{"formula": "freestanding (101)-oriented HfO2 thin film 8 cation layers thick, cut from the ferroelectric orthorhombic Pca2_1 phase", "case": "P ∥ c, 3 HF(ads) per face, 36 Å² cell", "xc": "r2SCAN on r2SCAN+rVV10 geometries", "remark": "not checked against measurements; it may have no barrier to the lower form; sensitive to the arrangement of H; only metastable", "vacuum level step across the film (positive-polarization side minus negative-polarization side) [eV]": -2.46}